Calculated properties

compound, space group, system, method, remark, result
ZnAs2O4, P21/c, "selenium dopant on an arsenic site (SeAs), 4e site (0.49, 0.72, 0.91)", r2SCAN+rVV10 with HSE06 band edges, further charges may be stable, "spectral width of the emission at T = 300 K (h⁺ capture, initial q = -1) 0.58 eV"
sinoite (Si2N2O), -, fluorine–vacancy complex (FO–VN), PBE0, F_O–v_N can rearrange into a lower defect, metastable (+1/+2) CTL above the VBM 2.55 eV
MgCd4S5, R3m, "aluminum dopant on a magnesium site (AlMg), defect formation energy minimized over growth conditions", r2SCAN+rVV10 with HSE06 band edges, -, charge-state +1 formation energy (E_F at the VB maximum) -1.72 eV; charge-state 0 formation energy (E_F at the VB maximum) 0.63 eV
trigonal Mg3Bi2, -, "lithium dopant on a magnesium site (LiMg), Wyckoff position 1a (0, 0, 0)", HSE06 hybrid DFT, -, (−1/0) CTL above the VBM 0.00 eV; (−1/0) CTL below the CBM 0.24 eV
SiO2, C2221, "fluorine dopant on an oxygen site (FO), 8c position, (x, y, z) = (0.16, 0.22, 0.95), growth chemical potentials minimizing the defect's E_form", r2SCAN with HSE06 band edges, -, defect formation energy at mid-gap 1.10 eV
delafossite YCuO2, R-3m, Cu on Y's site, r2SCAN with HSE06 band edges, further charges may be stable, "spectral width of the emission at T = 300 K (e⁻ capture, initial q = -1) 0.54 eV"
(100)-oriented YPt2Ge2 surface, P4/nmm, "outermost layer YPt2Ge2, subsurface YPt2Ge2", r2SCAN meta-GGA, -, "Y surface-atom displacement along the outward normal, referenced to the slab center -0.34 Å"
(110)-oriented Na2Si2O5 surface, P21/c, "outermost layer O, subsurface Na2O3", r2SCAN meta-GGA, -, energy of occupied surface states above the valence band maximum 1.39 eV; mean in-plane tensile surface stress -0.2 N/m
KNaNdTaO5, P4/nmm, titanium dopant on a tantalum site (TiTa), r2SCAN with HSE06 band edges, -, "spectral width of the emission at T = 300 K (e⁻ capture, initial q = 0) 0.74 eV"
AlSb, F-43m, magnesium dopant on an aluminum site (MgAl), HSE06 hybrid DFT, -, (−1/0) CTL above the VBM 0.06 eV; (−1/0) CTL below the CBM 1.71 eV
yavapaiite-type BaGe(PO4)2, C2/m, "chlorine dopant on an oxygen site (ClO), Wyckoff position 4i (0.32, 0, 0.88), at the chemical potential limit that most favours the defect", r2SCAN with HSE06 band edges, -, defect formation energy at mid-gap 1.54 eV
(001)-oriented Cs6GaSb3 surface, P21/m, "outermost layer Cs, subsurface Cs and Sb", r2SCAN+rVV10, -, "Cs surface-atom displacement along the outward normal, referenced to the slab center 0.14 Å"
sodalite-type Ca4Al6O13, -, "missing oxygen atom (VO), 2a site at x = 0, y = 0, z = 0, growth conditions giving the lowest defect formation energy", r2SCAN with HSE06 band edges, further charges may be stable, charge-state +2 formation energy (E_F at the VB maximum) -4.86 eV; charge-state +1 formation energy (E_F at the VB maximum) -3.17 eV; charge-state 0 formation energy (E_F at the VB maximum) 0.63 eV
In3GaSb4, I-42m, "(101) surface, ending in half a plane of Sb over In", r2SCAN+rVV10, -, γ_avg 0.69 J/m²; average tensile surface stress (τ_11 + τ_22)/2 1.1 N/m
Nb4N5, I4/m, dilute tantalum dopant on a niobium site (TaNb), r2SCAN meta-GGA, -, E_sol at the solubility limit 0.35 eV; solute relaxation volume 0.2 Å³ per solute atom
MgB9N, R-3m, "phosphorus dopant on a nitrogen site (PN), defect formation energy minimized over growth conditions", r2SCAN with HSE06 band edges, -, charge-state +1 formation energy (E_F at the VB maximum) 1.73 eV; charge-state 0 formation energy (E_F at the VB maximum) 1.85 eV; charge-state -1 formation energy (E_F at the VB maximum) 4.64 eV
delafossite AgInO2, -, "fluorine dopant on an oxygen site (FO), at the chemical potentials of the host's decomposition phases", r2SCAN with HSE06 band edges, -, defect formation energy at mid-gap 0.62 eV
fluorite-type NiSi2, Fm-3m, vacancy-assisted diffusion of substitutional silver on nickel sites, r2SCAN meta-GGA, "In r2SCAN the search met a form with two or more host atoms on other elements' sites, 3.2 eV under the path's top", ΔE_m for 3D migration 3.76 eV; highest saddle-point energy for solute jumps 3.52 eV
(001)-oriented Sr4Ca3Mg surface, P4/mmm, "outermost layer Ca, subsurface Sr and Mg", r2SCAN meta-GGA, -, work function φ 2.7 eV
InGa3N4, Cm, "missing gallium atom (VGa), 2a site at x = 0.75, y = 0, z = 0.09, in equilibrium with the competing phases the host would decompose into", r2SCAN with HSE06 band edges, further charges may be stable, charge-state +3 formation energy (E_F at the VB maximum) 3.97 eV; charge-state +2 formation energy (E_F at the VB maximum) 4.21 eV; charge-state +1 formation energy (E_F at the VB maximum) 4.82 eV; charge-state -1 formation energy (E_F at the VB maximum) 7.12 eV; charge-state -2 formation energy (E_F at the VB maximum) 8.75 eV; charge-state -3 formation energy (E_F at the VB maximum) 10.83 eV
(001)-oriented BaUO4 surface, Pbcm, "outermost layer half a plane of BaO, subsurface O", r2SCAN meta-GGA, -, mean in-plane tensile surface stress -0.2 N/m
ordered zinc-blende InGaAs2, P-4m2, "migration of the nitrogen interstitial, q = 0, unpaired electrons: 1", r2SCAN meta-GGA, "In r2SCAN, at the highest saddle, a mostly filled level lies 0.45 eV above the host's conduction edge, so with that method's gap the defect may not hold this charge there", migration barrier within the (0 0 1) plane 0.80 eV; activation barrier for 3D migration (upper bound) 1.72 eV
orthorhombic-I HfO2, Pbca, "missing oxygen atom (VO), 8c lattice site at (0.0, 0.02, 0.74) in reduced coordinates", DD-RSH-CAM, further charges may be stable, "spectral width of the emission at T = 300 K (h⁺ capture, initial q = +1) 0.71 eV"
Ba2SrRuO6, I4/m, "(101) surface, ending in Sr over O", r2SCAN meta-GGA, -, work function φ 1.1 eV
(010)-oriented YSc3(BO3)4 surface, P-1, "outermost layer 2 O, subsurface YScB2O2, from the bulk band edges", HSE06 hybrid DFT, -, VBM depth below vacuum 8.0 eV
(10-12)-oriented CdTe surface, P6422, "outermost layer CdTe, subsurface CdTe and CdTe", r2SCAN+rVV10, -, E_surf 0.3 J/m²
TaP2Se6, R3, -, r2SCAN+rVV10, -, energy of exfoliation 18.1 meV/Å^2; exfoliation energy 69 meV atom⁻¹; Fermi-level DOS of the isolated layer 0.37 per eV per atom; vacuum level difference between the two sides of the monolayer 0.23 eV; layer thickness z_max − z_min from atomic coordinates 3.28 Å
Cs2MnVS4, Fddd, -, r2SCAN+rVV10, -, Mn local moment 3.88 Bohr magnetons; V local moment -0.48 Bohr magnetons
Mg4TiN4, P-1, "missing nitrogen atom (VN), site multiplicity 2, Wyckoff letter i, coordinates 0.34, 0.32, 0.53", r2SCAN with HSE06 band edges, -, no-phonon line energy for electron trapping by the defect in charge state +2 1.47 eV; reorganization energy for electron capture by the q = +2 defect 0.48 eV; mean phonon energy ħω for electron capture at q = +2 52 meV; lower bound to the Huang-Rhys S factor for electron capture at a centre in charge state +2 9.2; classical energy barrier to non-radiative electron capture by the defect in charge state +2 0.51 eV; luminescence peak if a centre of charge +2 captures an electron radiatively 0.99 eV
high-temperature LaBO3, -, "hydrogen in an interstitial position (H_i), defect formation energy minimized over growth conditions", r2SCAN with HSE06 band edges, -, charge-state +1 formation energy (E_F at the VB maximum) -1.62 eV; charge-state -1 formation energy (E_F at the VB maximum) 4.85 eV
Fr3Lu(PO4)2, P-3m1, hafnium dopant on a lutetium site (HfLu), HSE06 hybrid DFT, further charges may be stable, (0/+1) CTL above the VBM 5.42 eV; (0/+1) CTL below the CBM 0.66 eV
ZnAl2Se4, I-4, Ni on Zn's site, HSE06 hybrid DFT, -, (−1/0) CTL above the VBM 2.07 eV; (−1/0) CTL below the CBM 1.22 eV